Computed values

PBEsol run on BiSbTeSe2, sheet (remark: doubtful: it includes the strain energy of another functional's geometry) finished: mixing energy relative to isostructural BiSbTe3 and BiSbSe3 sheets = 15.44 meV per atom